Calculated properties

r2SCAN with semicore states gives an In atom (bonded to 5 O at 2.07 to 2.17 Å) in a-InGaZnO4 at a low density of 4.75 g/cm³ (pristine, quenched model 5) (remark: such values missed their lab check, which had only other elements; a learned potential made the glass) an indium-115 quadrupolar coupling C_Q of 124 MHz.